[DFT-PBEsol] zinc-blende ZnSe, zinc monovacancy (V_Zn), charge -2 (remark: a lower structure may have been missed; this charge state may not be the stable one): d(vac–Se) for the 4 Se atoms closest to the vacancy = 2.26 Å